With derived from AMSET without the carriers' screening of phonons (r2SCAN's bands fitted to HSE06's, with spin-orbit coupling), and from the phonons' Boltzmann equation (r2SCAN+rVV10), we obtain for cubic Mg3ZnS4 (P-43m) an n-type zT_max at 900 K with κ_lat extrapolated from 300 K of 0.059.
Calculations on tetragonal MgZnS2 (P-4m2) with derived from AMSET without the carriers' screening of phonons (r2SCAN's bands fitted to HSE06's, with spin-orbit coupling), and from the phonons' Boltzmann equation (r2SCAN) yield an n-type zT_max at 900 K with κ_lat extrapolated from 300 K of 0.064.
Calculations on spinel ZnGa2O4 (Fd-3m) with derived from AMSET without the carriers' screening of phonons (r2SCAN's bands fitted to HSE06's, with spin-orbit coupling), and from the phonons' Boltzmann equation (r2SCAN) yield an n-type zT_max at 900 K with κ_lat extrapolated from 300 K of 0.0304.
With derived from AMSET without the carriers' screening of phonons (r2SCAN's bands fitted to HSE06's, with spin-orbit coupling), and from the phonons' Boltzmann equation (r2SCAN), we obtain for monoclinic BaGa4O7 (C2/c) an n-type zT_max at 900 K with κ_lat extrapolated from 300 K of 0.101.
With derived from AMSET without the carriers' screening of phonons (r2SCAN's bands fitted to HSE06's, with spin-orbit coupling), and from the phonons' Boltzmann equation (r2SCAN), we obtain for wurtzite MgSe (P63mc) an n-type zT_max at 900 K with κ_lat extrapolated from 300 K of 0.051.
With derived from AMSET without the carriers' screening of phonons (r2SCAN's bands fitted to HSE06's, with spin-orbit coupling), and from the phonons' Boltzmann equation (r2SCAN), we obtain for triclinic Bi3Mo2AsO12 (P1) an n-type zT_max at 900 K with κ_lat extrapolated from 300 K of 0.178.
Calculations on orthorhombic Ca5Bi6O8Cl12 (Immm) with derived from AMSET without the carriers' screening of phonons (r2SCAN's bands fitted to HSE06's, with spin-orbit coupling), and from the phonons' Boltzmann equation (r2SCAN) yield an n-type zT_max at 900 K with κ_lat extrapolated from 300 K of 0.2.
With derived from AMSET without the carriers' screening of phonons (r2SCAN's bands fitted to HSE06's, with spin-orbit coupling), and from the phonons' Boltzmann equation (r2SCAN+rVV10), we obtain for tetragonal Be4Te3Se (I-42m) (temperature: 300) an n-type zT_max at 900 K with κ_lat extrapolated from 300 K of 0.205.
Calculations on Sr3Ga4O9 (P-1) with derived from AMSET without the carriers' screening of phonons (r2SCAN's bands fitted to HSE06's, with spin-orbit coupling), and from the phonons' Boltzmann equation (r2SCAN) yield an n-type zT_max at 900 K with κ_lat extrapolated from 300 K of 0.1701.
Calculations on rhombohedral Mg2TeSe (R3m) with derived from AMSET without the carriers' screening of phonons (r2SCAN's bands fitted to HSE06's, with spin-orbit coupling), and from the phonons' Boltzmann equation (r2SCAN+rVV10) yield an n-type zT_max at 900 K with κ_lat extrapolated from 300 K of 0.117.
With derived from AMSET without the carriers' screening of phonons (r2SCAN's bands fitted to HSE06's, with spin-orbit coupling), and from the phonons' Boltzmann equation (r2SCAN+rVV10), we obtain for tetragonal Bi2CdO2Se2 (P-4m2) (temperature: 300) an n-type zT_max at 900 K with κ_lat extrapolated from 300 K of 0.764.
With derived from AMSET without the carriers' screening of phonons (r2SCAN's bands fitted to HSE06's, with spin-orbit coupling), and from the phonons' Boltzmann equation (r2SCAN+rVV10), we obtain for BaSrMgP2 (Cmc21) (temperature: 900, bands: hse06, carriers: electrons, doping: 19) an n-type zT_max at 900 K with κ_lat extrapolated from 300 K of 0.343.